Formula	Functional	Remark	ASR (area-specific resistance) [fΩ m²]	Mean reflection coefficient for electrons [%]	Specific Landauer conductance (per unit area) [×10¹⁵ S/m²]
the Σ13 (320)[001] symmetric tilt grain boundary in rock-salt TaC	r2SCAN + Landauer transport	this method missed its lab check on pure metals' clean boundaries; may not be converged	1.38	59.6	0.4314
the Σ3 (112)[1-10] symmetric tilt grain boundary in fluorite CoSi2	LAK + Landauer transport	the same calculation in r2SCAN missed its lab check on pure metals' clean boundaries	1.83	59.6	0.3259
(114)[1-10] symmetric tilt grain boundary in θ-CuAl2	LAK + Landauer transport	the same calculation in r2SCAN missed its lab check on pure metals' clean boundaries; may include another fault beside the boundary	1.09	53.3	0.4878
(11-22) twin boundary in WC-type WC	r2SCAN + Landauer transport	this method missed its lab check on pure metals' clean boundaries	5.04	57.7	0.1144